An O atom (bonded to 3 In and 1 Zn at 1.99 to 2.37 Å) in amorphous In-Ga-Zn oxide (In:Ga:Zn = 3:1:1) (defect-free, quenched sample 5) was studied in HSE06 on r2SCAN geometries (remark: such values missed their lab check; a learned potential made the glass), where its quadrupole coupling C_Q of ¹⁷O equals -2.83 MHz.

An O atom (bonded to 1 In and 2 Ga at 1.84 to 2.20 Å) in amorphous InGaO_x (In/Ga = 1/2) (defect-free, melt-quenched sample 7) was studied in HSE06 on r2SCAN geometries (remark: such values missed their lab check; a learned potential made the glass), where its quadrupole coupling C_Q of ¹⁷O equals -4.47 MHz.

Within HSE06 on r2SCAN geometries, an O atom (bonded to 2 In and 1 Ga; to 1 In and 2 Ga without the defect; 2.55 Å from the defect) at an O vacancy holding one H (charge +1; as H on metal; the missing O was bonded to 3 In and 1 Ga; nearest metals In at 2.5 Å, In at 2.5 Å, In at 2.7 Å, Ga at 2.7 Å and In at 3.0 Å) in amorphous In-Ga oxide (In:Ga = 1:1) (remark: such values missed their lab check; a learned potential made the glass; includes a lasting rearrangement of the glass) is found to have a quadrupole coupling C_Q of ¹⁷O of 3.90 MHz.

An O atom (bonded to 3 Ga and 1 Zn; to 2 Ga and 1 Zn without the defect; 3.37 Å from the defect) at interstitial H (charge +1; as a hydroxyl; nearest metals Ga at 2.3 Å, Ga at 2.8 Å, Ga at 2.9 Å, Zn at 2.9 Å and Ga at 3.1 Å) in amorphous GaZnO_x (Ga/Zn = 5/1) was studied in DFT (r2SCAN) (remark: such values missed their lab check; a learned potential made the glass), where its quadrupole coupling C_Q of ¹⁷O equals -3.06 MHz and its field-gradient asymmetry η equals 0.56.

Within HSE06 on r2SCAN geometries, an O atom (bonded to 2 In and 2 Zn; 2.65 Å from the defect) at an O vacancy (charge +2; the missing O was bonded to 3 In and 1 Zn; nearest metals In at 2.3 Å, In at 2.3 Å, Zn at 2.5 Å, In at 2.5 Å and Ga at 3.4 Å) in amorphous In-Ga-Zn oxide (In:Ga:Zn = 3:2:1) (remark: such values missed their lab check; a learned potential made the glass; includes a lasting rearrangement of the glass) is found to have a quadrupole coupling C_Q of ¹⁷O of -2.12 MHz.

An O atom (bonded to 1 Ga and 3 Zn at 1.85 to 2.29 Å) in amorphous Ga-Zn oxide (Ga:Zn = 1:1) (defect-free, quenched sample 5) was studied in DFT (r2SCAN) (remark: such values missed their lab check; a learned potential made the glass), where its quadrupole coupling C_Q of ¹⁷O equals -3.37 MHz and its field-gradient asymmetry η equals 0.83.

An O atom (bonded to 2 Ga and 1 Zn; 2.88 Å from the defect) at an O vacancy (charge 0; the missing O was bonded to 1 Ga and 2 Zn; nearest metals Ga at 1.5 Å, Zn at 1.7 Å, Zn at 2.2 Å, Zn at 3.1 Å and Zn at 3.2 Å) in amorphous oxide with a metal composition of In:Ga:Zn = 1:1:4 was studied in LAK on r2SCAN geometries (remark: such values missed their lab check; a learned potential made the glass), where its quadrupole coupling C_Q of ¹⁷O equals 4.39 MHz.

Within DFT (r2SCAN), an O atom (bonded to 1 In and 2 Ga; 3.44 Å from the defect) at an O vacancy (charge +2; the missing O was bonded to 2 Ga and 1 Zn; nearest metals Ga at 2.0 Å, Ga at 2.3 Å, Ga at 2.6 Å, Zn at 2.7 Å and In at 3.4 Å) in amorphous oxide with a metal composition of In:Ga:Zn = 1:4:1 (remark: such values missed their lab check; a learned potential made the glass; includes a lasting rearrangement of the glass) is found to have a quadrupole coupling C_Q of ¹⁷O of 5.07 MHz and a field-gradient asymmetry η of 0.44.

An O atom (bonded to 1 In and 2 Ga; 3.62 Å from the defect) at an O vacancy (charge +2; the missing O was bonded to 2 Ga; nearest metals Ga at 2.7 Å, Ga at 2.7 Å, Ga at 2.9 Å, Ga at 2.9 Å and Ga at 3.4 Å) in amorphous In-Ga oxide (In:Ga = 1:5) was studied in DFT (r2SCAN) (remark: such values missed their lab check; a learned potential made the glass; includes a lasting rearrangement of the glass), where its quadrupole coupling C_Q of ¹⁷O equals 6.05 MHz and its field-gradient asymmetry η equals 0.40.

An O atom (bonded to 2 In, 1 Ga and 1 Zn; 3.78 Å from the defect) at an O vacancy holding one H (charge -1; as H on metal; the missing O was bonded to 1 In, 2 Ga and 1 Zn; nearest metals Ga at 1.5 Å, Zn at 1.7 Å, In at 2.4 Å, Ga at 2.5 Å and Ga at 2.9 Å) in amorphous InGaZnO4 (a-InGaZnO4) was studied in LAK on r2SCAN geometries (remark: such values missed their lab check; a learned potential made the glass; it may ionize in a larger cell; metals trap two of the electrons, and in HSE06 such forms are almost never as stable as charge +1), where its quadrupole coupling C_Q of ¹⁷O equals -3.53 MHz.

An O atom (bonded to 4 Zn; 3.73 Å from the defect) at an O vacancy holding two H (charge +2; as one H on metal and a hydroxyl; the missing O was bonded to 1 Ga and 3 Zn; nearest metals Ga at 1.7 Å, Zn at 2.3 Å, Zn at 2.8 Å, Zn at 3.0 Å and Zn at 3.4 Å) in amorphous GaZnO_x (Ga/Zn = 1/2) was studied in LAK on r2SCAN geometries (remark: such values missed their lab check; a learned potential made the glass), where its quadrupole coupling C_Q of ¹⁷O equals 3.66 MHz.

An O atom (bonded to 3 In and 1 Ga at 1.89 to 2.60 Å) in amorphous InGaO_x (In/Ga = 2/1) (defect-free, melt-quenched sample 5) was studied in HSE06 on r2SCAN geometries (remark: such values missed their lab check; a learned potential made the glass), where its quadrupole coupling C_Q of ¹⁷O equals 4.67 MHz.

Within LAK on r2SCAN geometries, an O atom (bonded to 2 In and 1 Zn; 3.16 Å from the defect) at an O vacancy holding one H (charge +1; as H on metal; the missing O was bonded to 2 In and 2 Zn; nearest metals Zn at 1.8 Å, Zn at 2.0 Å, In at 2.1 Å, In at 3.0 Å and In at 3.7 Å) in amorphous InZnO_x (In/Zn = 2/1) (remark: such values missed their lab check; a learned potential made the glass; includes a lasting rearrangement of the glass) is found to have a quadrupole coupling C_Q of ¹⁷O of 4.15 MHz.

An O atom (bonded to 2 In and 1 Zn; 3.79 Å from the defect) at interstitial H (charge -1; as a hydroxyl; nearest metals Zn at 2.5 Å, Zn at 2.6 Å, Zn at 2.7 Å, Zn at 2.7 Å and In at 2.9 Å) in amorphous In-Zn oxide (In:Zn = 1:3) was studied in HSE06 on r2SCAN geometries (remark: such values missed their lab check; a learned potential made the glass; it may ionize in a larger cell; metals trap two of the electrons, and in HSE06 such forms are almost never as stable as charge +1; includes a lasting rearrangement of the glass), where its quadrupole coupling C_Q of ¹⁷O equals 4.93 MHz.

Within HSE06 on r2SCAN geometries, an O atom (bonded to 4 In at 2.16 to 2.24 Å) in amorphous In-Ga-Zn oxide (In:Ga:Zn = 4:1:1) (defect-free, quenched sample 7) (remark: such values missed their lab check; a learned potential made the glass; the sign means little, as η is near 1) is found to have a quadrupole coupling C_Q of ¹⁷O of 1.67 MHz.

Within LAK on r2SCAN geometries, an O atom (of a hydroxyl; neighbours Ga at 1.89 Å (which has 5 O), In at 2.10 Å (6 O), Zn at 2.27 Å (5 O); H at 0.990 Å; 0.99 Å from the defect) at interstitial H (charge +1; as a hydroxyl; nearest metals Ga at 2.4 Å, Ga at 2.5 Å, Ga at 2.6 Å, In at 2.8 Å and Zn at 2.8 Å) in amorphous oxide with a metal composition of In:Ga:Zn = 2:3:1 (remark: such values missed their lab check; a learned potential made the glass) is found to have a quadrupole coupling C_Q of ¹⁷O of -5.16 MHz and a field-gradient asymmetry η of 0.54.

Within LAK on r2SCAN geometries, an O atom (bonded to 1 In and 2 Zn; 3.43 Å from the defect) at an O vacancy holding one H (charge +1; as H on metal; the missing O was bonded to 2 In and 1 Ga; nearest metals In at 2.0 Å, Ga at 2.0 Å, In at 2.1 Å, Ga at 3.2 Å and Zn at 3.6 Å) in amorphous oxide with a metal composition of In:Ga:Zn = 2:1:2 (remark: such values missed their lab check; a learned potential made the glass; includes a lasting rearrangement of the glass) is found to have a quadrupole coupling C_Q of ¹⁷O of -1.37 MHz.

Within LAK on r2SCAN geometries, an O atom (neighbours Zn at 1.97 Å (which has 4 O), Zn at 2.03 Å (4 O), In at 2.11 Å (5 O), In at 2.31 Å (6 O); 2.23 Å from the defect) at an O vacancy (charge +2; the missing O was bonded to 2 In and 2 Zn; nearest metals Zn at 1.7 Å, In at 2.2 Å, In at 2.3 Å, Zn at 2.9 Å and Zn at 3.2 Å) in amorphous InZnO_x (In/Zn = 1/2) (remark: such values missed their lab check; a learned potential made the glass) is found to have a quadrupole coupling C_Q of ¹⁷O of 1.89 MHz and a field-gradient asymmetry η of 0.86.

An O atom (bonded to 2 In and 2 Zn; 3.97 Å from the defect) at an O vacancy holding one H (charge -1; as H on metal; the missing O was bonded to 2 Ga and 2 Zn; nearest metals Zn at 1.8 Å, Zn at 2.2 Å, Ga at 2.7 Å, Ga at 3.1 Å and Ga at 3.4 Å) in amorphous oxide with a metal composition of In:Ga:Zn = 1:3:6 was studied in HSE06 on r2SCAN geometries (remark: such values missed their lab check; a learned potential made the glass; it may ionize in a larger cell; metals trap two of the electrons, and in HSE06 such forms are almost never as stable as charge +1), where its quadrupole coupling C_Q of ¹⁷O equals 2.46 MHz.

An O atom (bonded to 4 Zn; to 5 Zn without the defect; 2.20 Å from the defect) at an O vacancy holding two H (charge +2; as one H on metal and a hydroxyl; the missing O was bonded to 1 Ga and 3 Zn; nearest metals Ga at 1.7 Å, Zn at 2.1 Å, Zn at 2.1 Å, Zn at 2.3 Å and Zn at 3.4 Å) in amorphous GaZnO_x (Ga/Zn = 1/5) was studied in HSE06 on r2SCAN geometries (remark: such values missed their lab check; a learned potential made the glass), where its quadrupole coupling C_Q of ¹⁷O equals -2.76 MHz.

An O atom (bonded to 4 In; 3.00 Å from the defect) at an O vacancy with one H 2.6 Å away (charge -1; as H on metal; the missing O was bonded to 4 In; the metals nearest to the vacant site are In at 1.8 Å, In at 2.1 Å, In at 2.3 Å, In at 3.0 Å and In at 3.9 Å) in amorphous In2O3 (a-In2O3) was studied in LAK on r2SCAN geometries (remark: such values missed their lab check; a learned potential made the glass; it may ionize in a larger cell; metals trap two of the electrons, and in HSE06 such forms are almost never as stable as charge +1), where its quadrupole coupling C_Q of ¹⁷O equals 3.73 MHz.

An O atom (bonded to 4 In; to 3 In without the defect; 3.57 Å from the defect) at an O vacancy holding one H (charge -1; as H on metal; the missing O was bonded to 2 In and 1 Ga; nearest metals In at 1.6 Å, In at 2.1 Å, Ga at 2.4 Å, Zn at 3.6 Å and In at 3.9 Å) in amorphous oxide with a metal composition of In:Ga:Zn = 10:1:1 was studied in HSE06 on r2SCAN geometries (remark: such values missed their lab check; a learned potential made the glass; it may ionize in a larger cell; metals trap two of the electrons, and in HSE06 such forms are almost never as stable as charge +1), where its quadrupole coupling C_Q of ¹⁷O equals 2.64 MHz.

An O atom (neighbours Zn at 2.07 Å (which has 4 O), In at 2.11 Å (4 O), In at 2.12 Å (4 O), Zn at 2.23 Å (4 O); 2.32 Å from the defect) at an O vacancy (charge +2; the missing O was bonded to 3 In and 1 Zn; nearest metals In at 2.3 Å, In at 2.4 Å, In at 2.7 Å, Zn at 2.8 Å and Zn at 3.2 Å) in amorphous InZnO_x (In/Zn = 1/5) was studied in LAK on r2SCAN geometries (remark: such values missed their lab check; a learned potential made the glass), where its quadrupole coupling C_Q of ¹⁷O equals 4.29 MHz and its field-gradient asymmetry η equals 0.29.

Within LAK on r2SCAN geometries, an O atom (bonded to 2 Ga and 2 Zn; 3.86 Å from the defect) at an O vacancy holding one H (charge +1; as H on metal; the missing O was bonded to 2 Ga and 1 Zn; nearest metals Ga at 1.7 Å, Zn at 2.0 Å, Ga at 2.5 Å, Zn at 2.9 Å and Ga at 3.1 Å) in amorphous GaZnO_x (Ga/Zn = 2/1) (remark: such values missed their lab check; a learned potential made the glass; includes a lasting rearrangement of the glass) is found to have a quadrupole coupling C_Q of ¹⁷O of 2.74 MHz.